Simulation summary

Q: What does PBE give for FeCrAs [P-62m, No. 189] (remark: not the ground state)?
A: The V/N is 13 Å^3/atom.